Calculated properties

formula	space group	case	functional	result
YZnSn2	P4/nmm	-	TM	density of states within about 0.2 eV of the Fermi energy 0.408 states/eV per atom
Fe5Sn	Cmmm	-	PBEsol	density of states within about 0.2 eV of the Fermi energy 0.989 states/eV per atom; spin polarization near the Fermi level -31.86 %; shear modulus (VRH average) 62.26 GPa; modulus of elasticity (Hill average) 165.1 GPa; max. atomic spin moment ms 2.493 μ_B; Poisson's ratio (Hill) 0.326
BaCaGa	P4/nmm	-	r2SCAN	density of states within about 0.2 eV of the Fermi energy 0.635 states/eV per atom; unscreened plasma energy averaged over polarisation directions 3.353 eV; Drude plasma frequency for light polarized in the basal plane 3.974 eV; bare c-axis plasma frequency ωp,c 1.463 eV; mean ρ0 × λ over crystal directions 22.58 10⁻¹⁶ Ω m²; resistivity–mean free path product in the basal plane 16.91 10⁻¹⁶ Ω m²
Ti2PdTe3Se3	R3	in the unit cell of PdPt2Te3Se3	MS-PBEl	density of states within about 0.2 eV of the Fermi energy 0.566 states/eV per atom
Cu2CdGeSeTe3	Cm	-	optB86b-vdW	density of states within about 0.2 eV of the Fermi energy 0.052 states/eV per atom
Ta2WSi6	C222	-	LDA (VWN)	density of states within about 0.2 eV of the Fermi energy 0.284 states/eV per atom
CSi3	P2/m	-	optB86b-vdW	density of states within about 0.2 eV of the Fermi energy 0.189 states/eV per atom
Ga2Se2Te	R-3m	-	rVV10	density of states within about 0.2 eV of the Fermi energy 0.325 states/eV per atom
TaAs2	P6222	at 10 gigapascals	PBEsol	density of states within about 0.2 eV of the Fermi energy 0.487 states/eV per atom
PtNi3Ge2	P4mm	-	HSE06	density of states within about 0.2 eV of the Fermi energy 0.155 states/eV per atom
ScCoAl5	P4/mmm	-	HSE06	density of states within about 0.2 eV of the Fermi energy 0.246 states/eV per atom
VWC	P31m	in the unit cell of TiWC	r²SCAN+SOC	density of states within about 0.2 eV of the Fermi energy 0.550 states/eV per atom
Nb3Mn2Fe	P4/mmm	-	optB88-vdW+SOC	density of states within about 0.2 eV of the Fermi energy 0.664 states/eV per atom; max. atomic spin moment ms 0.903 μ_B; largest magnitude of the atomic orbital moment μL 0.021 μ_B
La2Zn3Al	Cm	in the unit cell of Y2Zn3Al	PBEsol	density of states within about 0.2 eV of the Fermi energy 0.662 states/eV per atom; unscreened plasma energy averaged over polarisation directions 3.541 eV; mean ρ0 × λ over crystal directions 15.96 10⁻¹⁶ Ω m²
BaIn2H2	P-3m1	-	r2SCAN	density of states within about 0.2 eV of the Fermi energy 0.043 states/eV per atom
TiAgAl3	P3m1	in the unit cell of TiCuAl3	HSE06	density of states within about 0.2 eV of the Fermi energy 0.449 states/eV per atom